Compound  Case  Method  Remark  Segregation energy, E<sub>seg</sub> = E(segregated) − E(most stable site in bulk Cu) [eV]
interstitial F at the asymmetric 52.2° grain boundary (3 -4 0)/(2 -11 10) (Σ75) in fcc Cu  site ranked 57 of 62 from the most stable by a learned potential, 1.04 solute atoms per nm²  RPBE  not checked against measurements; it moved off that site as it relaxed  -0.88